Simulation summary

Task: estimate the SCAN+rVV10 result for Ni₂RhTi (space group I4/mmm).
Answer: density of states within about 0.2 eV of the Fermi energy 0.596 states/eV per atom, average Fermi velocity 2.726 10⁵ m/s, DOS spin polarization near EF -44.27 % and largest atomic spin magnetic moment 0.491 μ_B

Task: estimate the hybrid DFT (HSE06) result for CsBH4 (space group F-43m).
Answer: calculated electronic band gap 6.94 eV